Q: What does PET-OMAD-S (machine-learned potential) give for intermetallic Li2NaGa2 (space group I4/mmm)?
A: The volume is 20.6 Å³ per atom.

Q: What does DFT-PBEsol give for YScGaN3 (space group Imm2)?
A: The volume is 11.8 Å³ per atom.